Computed values

Q: What does PBEsol on r²SCAN+rVV10 geometries give for perovskite SrZrO3:Na,F (1 Na_Sr + 1 F_O per 8 f.u.) (lowest-energy configuration found, zero stress, space group Pm, pseudocubic axes with a ≤ b ≤ c) (remark: not checked against measurements)?
A: The avg. F Born effective charge (BEC, aa component) is -1.08 e, the average Born dynamical charge of F along b is -1.08 e and the average c-axis Born charge of fluorine is -2.59 e.